Computed values

Calculations on an indium dopant on a germanium site in ordered GeSe0.25S0.75 (space group P-1, triclinic) (an ordered alloy, on the 2i site with 3 S neighbours at a mean 2.44 Å) with DD-RSH-CAM yield a nearest-neighbour In–S distance, charge state +1 of 2.56 Å, an In displacement from the ideal lattice site, charge state +1 of 0.53 Å, a nearest-neighbour In–S distance, charge state 0 of 2.62 Å, an In displacement from the ideal lattice site, charge state 0 of 0.24 Å, a nearest-neighbour In–S distance, charge state -1 of 2.74 Å and an In displacement from the ideal lattice site, charge state -1 of 0.29 Å.